Simulation summary

Calculations on the H-B pair (H_i–B_Si) in α-quartz SiO2 (space group No. 154) (charge +1, spin 1/2, about C1 symmetry, nucleus: Si with 4 O at 1.59 to 1.71 Å, 1.71 Å from the atom with the most spin) with PBEsol on HSE06 geometries (remark: HSE06, which gave the structure, may spread the hole too far) yield a N↑ − N↓ in the atom's Voronoi cell of -0.005 electrons.

Calculations on interstitial H next to interstitial H in 4H-SiC (space group P63mc) (4H polytype, charge -1, spin 1/2, about C1 symmetry, nucleus: Si with 4 C at 1.88 to 1.89 Å, 3.95 Å from the atom with the most spin) with PBEsol on HSE06 geometries (remark: this charge is never the stable one) yield a N↑ − N↓ in the atom's Voronoi cell of 0.017 electrons.

With PBEsol on HSE06 geometries, we obtain for O substituting for P in 3C-GaP (charge 0, spin 1/2, about C3v symmetry, nucleus: P with 4 Ga at 2.36 Å, 5.95 Å from the atom with the most spin, mean of 3 alike) a N↑ − N↓ in the atom's Voronoi cell of 0.017 electrons.

Calculations on the vacancy-Si pair (Vac_O–Si_Hf) in m-HfO2 (charge -1, spin 1/2, on the O site with 3 Hf at a mean 2.08 Å, about C1 symmetry, nucleus: Si with 2 O at 1.70 to 1.74 Å and 1 Hf at 2.75 Å, part of the defect and with the most spin) with PBEsol on HSE06 geometries yield a N↑ − N↓ in the atom's Voronoi cell of 0.479 electrons.

Calculations on Mg on Sn's site in rutile SnO2 (space group P42/mnm) (charge +1, spin 3/2, about Cs symmetry, nucleus: Sn with 6 O at 2.00 to 2.18 Å, 2.18 Å from the atom with the most spin, mean of 2 alike) with r²SCAN on HSE06 geometries (remark: a lower, rearranged state exists; the ground state is unsure) yield a N↑ − N↓ in the atom's Voronoi cell of -0.008 electrons.

Calculations on Rh on a lattice site in c-Si (charge 0, spin 1/2, about C3v symmetry, nucleus: Si with 4 Si at 2.35 to 2.36 Å, 5.88 Å from the atom with the most spin, mean of 3 alike) with r²SCAN on HSE06 geometries (remark: sensitive to the k-mesh) yield a N↑ − N↓ in the atom's Voronoi cell of 0.011 electrons.

Calculations on Ga substituting for Hf in HfZrO4 (space group No. 7) (polar orthorhombic phase, Hf and Zr in alternate (001) planes, charge 0, spin 1/2, about C1 symmetry, nucleus: Hf with 7 O at 2.03 to 2.28 Å, 3.77 Å from the atom with the most spin) with hybrid DFT (HSE06) (remark: a lower, rearranged state exists) yield a N↑ − N↓ in the atom's Voronoi cell of -0.001 electrons and a d contribution to the site's PAW-sphere spin magnetisation of -0.001 electrons.

Calculations on a N-on-Si antisite defect in β-Si3N4 (charge -2, spin 1/2, about C1 symmetry, nucleus: Si with 4 N at 1.71 to 1.74 Å, 2.52 Å from the atom with the most spin) with r²SCAN on HSE06 geometries yield a N↑ − N↓ in the atom's Voronoi cell of 0.019 electrons.

Calculations on the O-H pair (O_i–H_i) in hexagonal La2O3 (space group No. 164) (charge 0, spin 1/2, about Cs symmetry, nucleus: La with 7 O at 2.29 to 2.96 Å and 1 H at 2.81 Å, 4.1 Å from the atom with the most spin) with PBEsol on HSE06 geometries (remark: this charge is never the stable one) yield a N↑ − N↓ in the atom's Voronoi cell of 0.023 electrons.

Calculations on O on N's site next to interstitial F in wurtzite GaN (space group P63mc) (charge +1, spin 1/2, about C1 symmetry, nucleus: F with 1 Ga at 1.84 Å, part of the defect, 2.18 Å from the atom with the most spin) with hybrid DFT (HSE06) (remark: this charge is never the stable one) yield a N↑ − N↓ in the atom's Voronoi cell of 0.060 electrons, a PAW-sphere s spin population of the atom of 0.003 electrons and an atomic p spin population ρp (PAW sphere) of 0.051 electrons.

Calculations on the vacancy-N pair (Vac_O–N_O) in monoclinic ZrO2 (space group No. 14) (charge 0, spin 1/2, on the O site with 4 Zr at a mean 2.21 Å and the O site with 3 Zr at a mean 2.09 Å, about C1 symmetry, nucleus: Zr with 5 O at 2.09 to 2.18 Å and 1 N at 2.12 Å, 4.14 Å from the atom with the most spin) with hybrid DFT (HSE06) yield a N↑ − N↓ in the atom's Voronoi cell of 0.172 electrons, a PAW-sphere s spin population of the atom of 0.011 electrons, an atomic p spin population ρp (PAW sphere) of 0.004 electrons, a d contribution to the site's PAW-sphere spin magnetisation of 0.059 electrons and an atomic f spin population ρf (PAW sphere) of 0.001 electrons.

Calculations on a P interstitial in ZB InP (charge +2, spin 1/2, about C3v symmetry, nucleus: P with 4 In at 2.50 to 2.57 Å, 4.93 Å from the atom with the most spin, mean of 3 alike) with PBEsol on HSE06 geometries (remark: this charge is never the stable one) yield a N↑ − N↓ in the atom's Voronoi cell of 0.011 electrons.

With PBEsol on HSE06 geometries, we obtain for Al on Si's site next to a vacancy of O in Si2N2O (space group Cmc21) (charge 0, spin 1/2, about C1 symmetry, nucleus: Si with 1 O at 1.62 Å and 3 N at 1.72 to 1.74 Å, 3.02 Å from the atom with the most spin) (remark: this charge is never the stable one) a N↑ − N↓ in the atom's Voronoi cell of 0.007 electrons.

Calculations on the vacancy-B pair (Vac_Si–B_Si) in zinc blende SiGe (space group No. 216) (an ordered alloy, charge 0, spin 1/2, about Cs symmetry, nucleus: Si with 4 Ge at 2.39 to 2.44 Å, 5.91 Å from the atom with the most spin, mean of 2 alike) with PBEsol on HSE06 geometries yield a N↑ − N↓ in the atom's Voronoi cell of 0.031 electrons.

With hybrid DFT (HSE06), we obtain for a vacancy of Ge next to a vacancy of Ge in diamond-cubic Ge (space group Fd-3m) (at the measured lattice, charge -1, spin 1/2, about Cs symmetry, nucleus: Ge with 3 Ge at 2.48 to 2.50 Å, 3.42 Å from the atom with the most spin) (remark: this charge is never the stable one; may be spin-contaminated) a N↑ − N↓ in the atom's Voronoi cell of 0.180 electrons, a PAW-sphere s spin population of the atom of 0.038 electrons, an atomic p spin population ρp (PAW sphere) of 0.068 electrons and a d contribution to the site's PAW-sphere spin magnetisation of 0.002 electrons.